First-principles data

conversion of adsorbed CHC(C)O and adsorbed oxygen into adsorbed CC(C)O and adsorbed OH on Mo(321)
functional: rev-vdW-DF2
remark: this method missed its lab check
activation barrier from the separately adsorbed reactants: 1.88 eV

conversion of adsorbed CH₃C(C)C(CH₃)O and adsorbed oxygen into adsorbed CH₃C(C)C(CH₂)O and adsorbed OH on Ru(0001)
functional: RPBE//rev-vdW-DF2
remark: the barrier may be too low, as DFT didn't follow the whole path
activation barrier from the separately adsorbed reactants: 1.46 eV